DFT results

| Crystal | System | Method | Remark | Result |
|---|---|---|---|---|
| silylated SiO₂ (α-cristobalite, (101) face) with 2.4 –OSi(CH₃)₃ and 2.4 residual OH per nm² | O atom (in a molecule with no bond to the surface; bonded to C; accepting an H bond from O) of intact adsorbed CF3COOH, coverage 0.61 per nm² | r2SCAN ΔSCF on r2SCAN+rVV10 geometries | its lab check passed, but had no case like this; one of several forms of this termination; at best metastable, as a reacted form is lower | core-level O 1s binding energy (from the vacuum level of the adsorbate-free surface, calibrated to one measured line) 537.97 eV; core-level O 1s binding-energy shift (relative to the substrate's own line) 0.70 eV; initial-state part of the O 1s shift (relative to the substrate's own line) 0.62 eV; final-state (screening) part of the O 1s shift (relative to the substrate's own line) 0.08 eV |
| (1̄11)-oriented monoclinic HfO₂ after surface hydroxylation (2.3 × 10¹⁴ terminal and 2.3 × 10¹⁴ bridging OH groups/cm²) | surface O atom (bonded to Hf, and to V of the adsorbate; accepting an H bond from O; level with the adsorbate-free surface's top heavy atom) beside the adsorbed product of the step O-H* + VO(OiPr)3 → O-VO(OiPr)2* + iPrOH, coverage 0.76 per nm² | r2SCAN ΔSCF on r2SCAN+rVV10 geometries | its lab check passed, but had no case like this; the product may have lower forms | core-level O 1s binding energy (from the vacuum level of the adsorbate-free surface, calibrated to one measured line) 535.43 eV; core-level O 1s binding-energy shift (relative to the substrate's own line) 0.23 eV; initial-state part of the O 1s shift (relative to the substrate's own line) 0.42 eV; final-state (screening) part of the O 1s shift (relative to the substrate's own line) -0.19 eV |
| amorphous Al2O3 with 7.2 OH per nm² | surface O atom (bonded to Al, and to N of the adsorbate; 0.5 Å below the adsorbate-free surface's top heavy atom) beside reacted atomic N (turned into NH (with H from the slab, on O)), coverage 0.90 per nm² | HSE06 ΔSCF on r2SCAN+rVV10 geometries | its lab check passed, but had no case like this; one small patch, and a learned potential made the glass; the surface is metastable, as it has a lower form; other products may be lower | core-level O 1s binding energy (from the vacuum level of the adsorbate-free surface, calibrated to one measured line) 537.70 eV; core-level O 1s binding-energy shift (relative to the substrate's own line) 1.71 eV |
| bare wurtzite ZnO(10-10) | surface O atom (bonded to 4 Zn; level with the adsorbate-free surface's top heavy atom) beside reacted ClF3 (split into ClF2 (on O and Zn) and F (on Zn)), coverage 0.75 per nm² | HSE06 ΔSCF on r2SCAN+rVV10 geometries | its lab check passed, but had no case like this; other products may be lower | core-level O 1s binding energy (from the vacuum level of the adsorbate-free surface, calibrated to one measured line) 534.91 eV; core-level O 1s binding-energy shift (relative to the substrate's own line) -0.46 eV |
| hydroxylated m-ZrO₂(1̄11) at a bridging OH coverage of 4.5 nm⁻² | surface O atom (bonded to H and Zr; accepting an H bond from O; 0.8 Å above the adsorbate-free surface's top heavy atom) beside intact adsorbed BuOH, coverage 0.75 per nm² | PBEsol ΔSCF on r2SCAN+rVV10 geometries | its lab check passed, but had no case like this; a bond of the surface opens | core-level O 1s binding energy (from the vacuum level of the adsorbate-free surface, calibrated to one measured line) 535.95 eV; core-level O 1s binding-energy shift (relative to the substrate's own line) 1.12 eV |